Simulation summary

arsenic pentasulfide (C2/c), at 300 K | r2SCAN+rVV10 | phonon thermal conductivity 0.93 W/(m K) | kL (no isotope scattering) 0.93 W/(m K) | κL at 100 nm grain size 0.85 W/(m K) | thermal diffusivity due to phonons 0.63 mm²/s | constant-volume volumetric heat capacity ρc_v 1.48 MJ/(m³ K) | mode-heat-capacity-weighted average anharmonic linewidth as a percentage of frequency 4.4
monoclinic nickel diphosphide, at 300 K | r2SCAN | a-axis phonon thermal conductivity κph 34 W/(m K) | κph ∥ b 50 W/(m K) | phonon thermal conductivity parallel to c 58 W/(m K)